Calculated properties

With PBE, we obtain for NbVTa<sub>2</sub>O<sub>10</sub> (space group Amm2) (at 10 gigapascals) a longest distance from Ta to its first shell of neighbours of 2.004 Å and a change in volume of -10.75 %.